Simulation summary

## perovskite polymorph of PbTiO3, (111) film, ε_∥ = 0% (biaxial), Cm, pc axes a ≤ b ≤ c, single domain at 0 K, clamped
r2SCAN+rVV10 with PBEsol's Born charges and ε∞ results
remark: this method missed its lab check; the cell is polar, so this may be a frozen ferroelectric's response
Tr(ε_static)/3: 245
out-of-plane static κ: 180
total (electronic + ionic) dielectric constant along a: 351
static relative permittivity along the b axis: 351
zero-frequency relative permittivity for E ∥ c: 32.9

## ZrO2:Tb (Pca2₁, 18.8% cation-site substitution, 4.69% of O sites vacant for charge balance), no applied stress, one SQS realization with cell contents Zr26Tb6O61
HSE06 results
remark: the polar phase is strongly distorted; a more distorted form of the stress-free polar phase is lower
orientationally averaged static dielectric constant, clamped cell: 27.3
static dielectric constant along the long a axis at fixed strain: 23.1
low-frequency dielectric constant along [010], clamped cell: 26.3
static dielectric constant along the polar c axis at fixed strain: 32.4

## tetragonal (P42/nmc) ZrO2 with Al on 12.5% of the cation sites and compensating vacancies on 3.12% of the O sites, clamped to the polar phase's (111) plane at +2% biaxial strain, in its own lowest orientation, one quasi-random Zr28Al4O62 cell
r2SCAN+rVV10 results
remark: this method missed its lab check; the tetragonal cell is distorted, and is tetragonal only on average
orientationally averaged static dielectric constant, clamped cell: 28.6
static ε^S_33 in the film frame, fourfold axis at ~55° to the film normal: 24.3
minimum principal value of the static relative permittivity tensor at fixed strain: 20.5
median principal value of the static relative permittivity tensor, constant strain: 30.4
largest principal static dielectric constant at fixed strain: 35.0

## perovskite SrZrO3 with 1 C for Zr in 8 formula units, stress-free, space group P1, pseudocubic axes a ≤ b ≤ c, single domain at 0 K and fixed strain
LDA results
remark: the same calculation in r2SCAN+rVV10 missed its lab check
Tr(ε_static)/3: 26.3
total (electronic + ionic) dielectric constant along a: 25.5
static relative permittivity along the b axis: 26.2
zero-frequency relative permittivity for E ∥ c: 27.2

## monoclinic (P21/c) ZrO2 where Sc occupies 6.25% of the cation sites and Cl occupies 3.12% of the anion sites, no applied stress, one SQS realization with cell contents Zr30Sc2O62Cl2
r²SCAN results
orientationally averaged static dielectric constant, clamped cell: 20.8
minimum principal value of the static relative permittivity tensor at fixed strain: 17.3
median principal value of the static relative permittivity tensor, constant strain: 22.0
largest principal static dielectric constant at fixed strain: 23.1

## monoclinic P21/c ZrO2 with 1.56% anion-site C doping and 1.56% of O sites vacant for charge compensation, Zr32CO62 periodic cell, no epitaxial constraint, relaxed lattice
HSE06 results
orientationally averaged static dielectric constant, clamped cell: 19.3
minimum principal value of the static relative permittivity tensor at fixed strain: 16.8
median principal value of the static relative permittivity tensor, constant strain: 20.1
largest principal static dielectric constant at fixed strain: 21.1

## ZrO2:Al,V (3.12 and 3.12 cat%, respectively) in the monoclinic P21/c phase, no applied stress, one SQS realization with cell contents Zr30AlVO64
r²SCAN results
orientationally averaged static dielectric constant, clamped cell: 20.9
minimum principal value of the static relative permittivity tensor at fixed strain: 17.1
median principal value of the static relative permittivity tensor, constant strain: 21.7
largest principal static dielectric constant at fixed strain: 23.9

## monoclinic (P21/c) HfO2 where La occupies 6.25% of the cation sites and H occupies 3.12% of the anion sites, no applied stress, one SQS realization with cell contents Hf30La2O62H2
LDA results
orientationally averaged static dielectric constant, clamped cell: 18.1
minimum principal value of the static relative permittivity tensor at fixed strain: 15.0
median principal value of the static relative permittivity tensor, constant strain: 18.8
largest principal static dielectric constant at fixed strain: 20.4

## polar orthorhombic (Pca21) HfO2 with Sr on 3.12% of the cation sites and W on 3.12% of the cation sites, no applied stress, one SQS realization with cell contents Hf30SrWO64
r²SCAN results
orientationally averaged static dielectric constant, clamped cell: 23.1
static dielectric constant along the long a axis at fixed strain: 20.1
low-frequency dielectric constant along [010], clamped cell: 25.2
static dielectric constant along the polar c axis at fixed strain: 23.9

## Y+P co-substituted Hf0.5Zr0.5O2 with the tetragonal P42/nmc structure (cation-site fractions: 6.25% Y, 6.25% P), no applied stress, one SQS realization with cell contents Hf14Zr14Y2P2O64
LDA results
remark: the same calculation in r2SCAN+rVV10 missed its lab check; the tetragonal cell is distorted, and is tetragonal only on average; linear only in small fields
orientationally averaged static dielectric constant, clamped cell: 34.8
minimum principal value of the static relative permittivity tensor at fixed strain: 23.9
median principal value of the static relative permittivity tensor, constant strain: 39.1
largest principal static dielectric constant at fixed strain: 41.5

## tetragonal (P42/nmc) Hf0.5Zr0.5O2 with La on 6.25% of the cation sites and Cl on 3.12% of the anion sites, stress-free, one quasi-random Hf15Zr15La2O62Cl2 cell
r²SCAN results
remark: the same calculation in r2SCAN+rVV10 missed its lab check; the tetragonal cell is distorted, and is tetragonal only on average
orientationally averaged static dielectric constant, clamped cell: 31.5
minimum principal value of the static relative permittivity tensor at fixed strain: 23.4
median principal value of the static relative permittivity tensor, constant strain: 29.6
largest principal static dielectric constant at fixed strain: 41.7

## perovskite KNbO3, (111) film at +2% biaxial strain, space group Cm, pseudocubic axes a ≤ b ≤ c, single domain at 0 K and fixed strain
PBEsol results
remark: the same calculation in r2SCAN+rVV10 missed its lab check; the cell is polar, so this may be a frozen ferroelectric's response
Tr(ε_static)/3: 31.1
out-of-plane static κ: 31.5
total (electronic + ionic) dielectric constant along a: 30.9
static relative permittivity along the b axis: 31.1
zero-frequency relative permittivity for E ∥ c: 31.1

## monoclinic (P21/c) HfO2 with Y on 12.5% of the cation sites and Mo on 6.25% of the cation sites, stress-free, one quasi-random Hf26Y4Mo2O64 cell
r²SCAN results
orientationally averaged static dielectric constant, clamped cell: 19.6
minimum principal value of the static relative permittivity tensor at fixed strain: 15.4
median principal value of the static relative permittivity tensor, constant strain: 20.6
largest principal static dielectric constant at fixed strain: 22.7

## ZrO2:La,V (9.38 and 9.38 cat%, respectively) in the monoclinic P21/c phase, no applied stress, one SQS realization with cell contents Zr26La3V3O64
PBEsol results
orientationally averaged static dielectric constant, clamped cell: 25.6
minimum principal value of the static relative permittivity tensor at fixed strain: 20.6
median principal value of the static relative permittivity tensor, constant strain: 26.6
largest principal static dielectric constant at fixed strain: 29.4

## anatase-phase TiO2 with 1 Ti replaced by Nd and 1 O replaced by F in a cell of 16 formula units, lowest-energy arrangement identified, zero stress, space group P1, ideal anatase setting with a ≤ b, monodomain, clamped (constant-strain) response at 0 K
LDA results
remark: the same calculation in r2SCAN+rVV10 missed its lab check; the cell is polar, so this may be a frozen ferroelectric's response
Tr(ε_static)/3: 46.5
total (electronic + ionic) dielectric constant along a: 42.0
static relative permittivity along the b axis: 70.9
zero-frequency relative permittivity for E ∥ c: 26.7

## polar orthorhombic (Pca21) HfO2 with Ca on 3.12% of the cation sites and Mo on 3.12% of the cation sites, no applied stress, one SQS realization with cell contents Hf30CaMoO64
r²SCAN results
orientationally averaged static dielectric constant, clamped cell: 23.2
static dielectric constant along the long a axis at fixed strain: 20.3
low-frequency dielectric constant along [010], clamped cell: 25.0
static dielectric constant along the polar c axis at fixed strain: 24.3

## polar orthorhombic (Pca21) ZrO2 with Ba on 3.12% of the cation sites and W on 3.12% of the cation sites, no applied stress, one SQS realization with cell contents Zr30BaWO64
PBEsol results
orientationally averaged static dielectric constant, clamped cell: 28.9
static dielectric constant along the long a axis at fixed strain: 24.3
low-frequency dielectric constant along [010], clamped cell: 32.2
static dielectric constant along the polar c axis at fixed strain: 30.3

## Tb-doped monoclinic Hf0.5Zr0.5O2 (P21/c) with Tb on 18.8% of cation sites and charge-compensating vacancies on 4.69% of O sites, no applied stress, one SQS realization with cell contents Hf13Zr13Tb6O61
LDA results
orientationally averaged static dielectric constant, clamped cell: 17.7
minimum principal value of the static relative permittivity tensor at fixed strain: 15.7
median principal value of the static relative permittivity tensor, constant strain: 18.2
largest principal static dielectric constant at fixed strain: 19.3